Compound  Space group  Case  Theory  Remark  Calculated widest gap near the Fermi level [eV]  Calculated gap between filled and empty levels [eV]  Largest spin moment on one atom [μB]
In2Mg3Ge3N8  P-4  point defect Al_Ge (site 2 of 2), 1 in 6  HSE06  doubtful: the run may have ended in a false, metastable or unconverged electronic or spin state  2.249  0.000  0.208